Simulation summary

(0001) surface of fluorinated α-Al$_{2}$O$_{3}$, 10.2 F atoms/nm², reaction Al* + 3 F* + CH3SH(g) → Al vacancy + AlF2(SCH3)(g) + HF(g) at a top Al atom (originally bonded to 3 F and 3 O), with surface reconstruction, 1.37 nm² surface cell / HSE06-D3(BJ)//r²SCAN+rVV10 (remark: r2SCAN+rVV10 missed its lab check on which materials etch; the surface has many rebuilt forms, and lower ones may exist) / total reaction energy per atom removed: 5.19 eV
HfO$_{2}$ (monoclinic, (001) orientation) on SiO$_{2}$ (amorphous), O atom (bonded to 3 Si at 1.77 to 1.88 Å; 2.2 Å from the defect's centre; 2.6 Å into the amorphous SiO2 from the interface) at an O vacancy (charge +2; 4.6 Å into the amorphous SiO2 from the interface) in a stack / HSE06 ΔSCF (remark: atoms' shifts narrowly missed their lab check; one small model of the interface; includes this model's interface dipole) / O 1s XPS chemical shift from the mean line inside the monoclinic HfO$_{2}$ layer of the defect-free stack: 4.53 eV